[DFT (PBEsol)] Ti4AgAl5(110) surface [#123], slab thickness = 6.0 Å: work function = 4.17 eV
[DFT (r2SCAN)] Ag3Cu7 [#47]: lattice constant a = 2.846 Å, lattice constant b = 2.919 Å, lattice constant c = 15.93 Å, density = 9.645 g/cm³, mean distance to the nearest neighbour = 2.544 Å, shortest distance between two atoms = 2.459 Å
[DFT (LDA)] CoGaGe, (110)-cut slab, approximately 10 Å thick, indexed in the ordered unit cell, with Fe on the outermost Co sites: work function = 4.86 eV
[DFT (PBEsol)] V2W5 [C2/m], (001) surface, 6.9 Å film: surface energy = 4.09 J/m2
[DFT (r2SCAN)] C15 YbFe2, point defect H(i)⁰, 24-atom supercell, Yb-rich conditions (remark: doubtful: it includes the strain energy of another functional's geometry): defect formation energy = -0.24 eV
[r2SCAN+rVV10] Ruddlesden–Popper Sr3Ti2O7 [#139], point defect Ir(Sr) (9-fold site), substituted fraction x = 1/12: substitution energy = 8.72 eV
[hybrid DFT (HSE06)] LaYSc2Zn2In2 [#115] (remark: doubtful: the cell and its end members may not have kept one structure): energy of mixing from YScZnIn and LaScZnIn in the P42/mmc structure = -4.667 meV/atom
[r2SCAN+SOC] Mg3RhCu2(110) surface [#123], slab thickness = 6.6 Å (remark: doubtful): density of states within about 0.2 eV of the Fermi level = 0.317 states/eV per atom
[HISS+SOC] SrLaCuSe3(010) surface [#11], slab thickness = 4.1 Å: ionization energy = 5.91 eV
[optB88-vdW] calcium iridate(0001) surface [#148], slab thickness = 14.5 Å (remark: doubtful: it includes the strain energy of another functional's geometry): surface energy = 0.95 J/m2
[DFT (r2SCAN)] Mg7PdC4 [#71], near configuration: interaction energy of the pair (negative for attraction) = -0.460 eV
[DFT (PBEsol)] LiZnCl3, neutral Cl vacancy (2-fold site) in a sheet, 40-atom cell, from the pure elements: defect formation energy = 3.68 eV